First-principles data

- Nb9MoO25 (C2): r²SCAN+U O a-axis RMS displacement at 298 K 0.094 Å, root-mean-square displacement of oxygen atoms along b at 298 K 0.099 Å, r.m.s. amplitude of thermal vibration of O along the c-axis at T = 298 K 0.094 Å
- AuMn2 (I4/mmm): r²SCAN r.m.s. amplitude of thermal vibration of Mn along the c-axis at T = 298 K 0.074 Å, square root of the mean-square displacement (MSD) of Mn along an axis normal to c at 298 K 0.086 Å, r.m.s. amplitude of thermal vibration of Au along the c-axis at T = 298 K 0.074 Å, square root of the mean-square displacement (MSD) of Au along an axis normal to c at 298 K 0.087 Å
- VCrF6 (R-3): r²SCAN+U r.m.s. amplitude of thermal vibration of Cr along the c-axis at T = 298 K 0.067 Å, square root of the mean-square displacement (MSD) of Cr along an axis normal to c at 298 K 0.070 Å, r.m.s. amplitude of thermal vibration of V along the c-axis at T = 298 K 0.068 Å, square root of the mean-square displacement (MSD) of V along an axis normal to c at 298 K 0.070 Å, r.m.s. amplitude of thermal vibration of F along the c-axis at T = 298 K 0.102 Å, square root of the mean-square displacement (MSD) of F along an axis normal to c at 298 K 0.097 Å
- LiAsF6·H2O (Imma): r²SCAN Li a-axis RMS displacement at 298 K 0.137 Å, root-mean-square displacement of lithium atoms along b at 298 K 0.142 Å, r.m.s. amplitude of thermal vibration of Li along the c-axis at T = 298 K 0.156 Å, H a-axis RMS displacement at 298 K 0.216 Å, root-mean-square displacement of hydrogen atoms along b at 298 K 0.194 Å, r.m.s. amplitude of thermal vibration of H along the c-axis at T = 298 K 0.213 Å
- Ba3FeRu2O9 (P63/mmc): r²SCAN+U r.m.s. amplitude of thermal vibration of O along the c-axis at T = 298 K 0.083 Å, square root of the mean-square displacement (MSD) of O along an axis normal to c at 298 K 0.083 Å
- RuNiHf2Sb2 (I-42d): r²SCAN r.m.s. amplitude of thermal vibration of Hf along the c-axis at T = 298 K 0.062 Å, square root of the mean-square displacement (MSD) of Hf along an axis normal to c at 298 K 0.062 Å, r.m.s. amplitude of thermal vibration of Ni along the c-axis at T = 298 K 0.069 Å, square root of the mean-square displacement (MSD) of Ni along an axis normal to c at 298 K 0.068 Å, r.m.s. amplitude of thermal vibration of Ru along the c-axis at T = 298 K 0.058 Å, square root of the mean-square displacement (MSD) of Ru along an axis normal to c at 298 K 0.058 Å
- SrZr4(AsO4)6 (R-3): r²SCAN r.m.s. amplitude of thermal vibration of O along the c-axis at T = 298 K 0.136 Å, square root of the mean-square displacement (MSD) of O along an axis normal to c at 298 K 0.128 Å
- V2SiO5 (Fddd): r²SCAN+U O a-axis RMS displacement at 298 K 0.075 Å, root-mean-square displacement of oxygen atoms along b at 298 K 0.081 Å, r.m.s. amplitude of thermal vibration of O along the c-axis at T = 298 K 0.095 Å
- FeZr3 (C2/m): r²SCAN Zr a-axis RMS displacement at 298 K 0.085 Å, root-mean-square displacement of zirconium atoms along b at 298 K 0.087 Å, r.m.s. amplitude of thermal vibration of Zr along the c-axis at T = 298 K 0.087 Å, Fe a-axis RMS displacement at 298 K 0.098 Å, root-mean-square displacement of iron atoms along b at 298 K 0.084 Å, r.m.s. amplitude of thermal vibration of Fe along the c-axis at T = 298 K 0.100 Å
- Mn2FeC6N6 (P-31m): r²SCAN r.m.s. amplitude of thermal vibration of Mn along the c-axis at T = 298 K 0.099 Å, square root of the mean-square displacement (MSD) of Mn along an axis normal to c at 298 K 0.094 Å, r.m.s. amplitude of thermal vibration of Fe along the c-axis at T = 298 K 0.069 Å, square root of the mean-square displacement (MSD) of Fe along an axis normal to c at 298 K 0.082 Å, r.m.s. amplitude of thermal vibration of C along the c-axis at T = 298 K 0.090 Å, square root of the mean-square displacement (MSD) of C along an axis normal to c at 298 K 0.098 Å
- MoInO4 (P21/c): r²SCAN+U O a-axis RMS displacement at 298 K 0.080 Å, root-mean-square displacement of oxygen atoms along b at 298 K 0.077 Å, r.m.s. amplitude of thermal vibration of O along the c-axis at T = 298 K 0.081 Å
- NiCu2GeO4 (P2/m): r²SCAN+U Ge a-axis RMS displacement at 298 K 0.057 Å, root-mean-square displacement of germanium atoms along b at 298 K 0.056 Å, r.m.s. amplitude of thermal vibration of Ge along the c-axis at T = 298 K 0.061 Å, O a-axis RMS displacement at 298 K 0.070 Å, root-mean-square displacement of oxygen atoms along b at 298 K 0.071 Å, r.m.s. amplitude of thermal vibration of O along the c-axis at T = 298 K 0.065 Å
- Mn3B4 (Immm): r²SCAN Mn a-axis RMS displacement at 298 K 0.053 Å, root-mean-square displacement of manganese atoms along b at 298 K 0.053 Å, r.m.s. amplitude of thermal vibration of Mn along the c-axis at T = 298 K 0.051 Å, B a-axis RMS displacement at 298 K 0.057 Å, root-mean-square displacement of boron atoms along b at 298 K 0.066 Å, r.m.s. amplitude of thermal vibration of B along the c-axis at T = 298 K 0.061 Å
- Mn2GeSe4 (Pnma): r²SCAN Mn a-axis RMS displacement at 298 K 0.125 Å, root-mean-square displacement of manganese atoms along b at 298 K 0.127 Å, r.m.s. amplitude of thermal vibration of Mn along the c-axis at T = 298 K 0.121 Å, Ge a-axis RMS displacement at 298 K 0.102 Å, root-mean-square displacement of germanium atoms along b at 298 K 0.104 Å, r.m.s. amplitude of thermal vibration of Ge along the c-axis at T = 298 K 0.085 Å
- Ga2SrBa2As4 (C2/m): r²SCAN+rVV10 Ba a-axis RMS displacement at 298 K 0.111 Å, root-mean-square displacement of barium atoms along b at 298 K 0.110 Å, r.m.s. amplitude of thermal vibration of Ba along the c-axis at T = 298 K 0.116 Å, Sr a-axis RMS displacement at 298 K 0.101 Å, root-mean-square displacement of strontium atoms along b at 298 K 0.095 Å, r.m.s. amplitude of thermal vibration of Sr along the c-axis at T = 298 K 0.101 Å
- KGeON (Pca21): r²SCAN O a-axis RMS displacement at 298 K 0.119 Å, root-mean-square displacement of oxygen atoms along b at 298 K 0.081 Å, r.m.s. amplitude of thermal vibration of O along the c-axis at T = 298 K 0.098 Å, N a-axis RMS displacement at 298 K 0.073 Å, root-mean-square displacement of nitrogen atoms along b at 298 K 0.103 Å, r.m.s. amplitude of thermal vibration of N along the c-axis at T = 298 K 0.068 Å